Calculations on Ga3Cu4Nb6 (No. 12) with r2SCAN, from the Fermi surface yield a mean plasma frequency of 2.72 eV. With r2SCAN+rVV10, we obtain for ScS2CN (No. 129) a volume of 20.5 Å³/atom. With r²SCAN, we obtain for Li2YReO6 (R3) a largest coupling of a longitudinal thickness vibration of 2.4 %, a largest longitudinal piezoelectric strain coefficient of 6.1 pC/N, a largest longitudinal piezoelectric stress coefficient of 1.02 C/m², a largest transverse coefficient e31,f of a clamped film of 1.13 C/m², a largest longitudinal piezoelectric voltage coefficient of 25.3 mV m/N and a largest harvesting figure e31,f²/ε of 4.8 GPa. Calculations on AuHgF5 (No. 2) with r2SCAN with spin-orbit coupling yield a spin splitting at the conduction edge in r2SCAN of 0.000 meV, a spin splitting at the valence edge in r2SCAN of 0.000 meV, a Rashba coefficient of the conduction edge in r2SCAN of 0.00 eV Å, a Rashba coefficient of the valence edge in r2SCAN of 0.00 eV Å and a valley splitting of the valence edge in r2SCAN of 0.000 meV.